Calculated properties

- Au3Ag2Zn2 (C2/m), (001) surface, 6.3 Å film: r2SCAN+D3(BJ)-ATM+SOC (remark: doubtful) electronic density of states near the Fermi level (within about 0.2 eV) 0.376 states/eV per atom
- RbK4CuSb2 (R-3m): SevenNet-l3i5 (machine-learned potential) (remark: without LO-TO splitting) top zone-centre optical mode 258 1/cm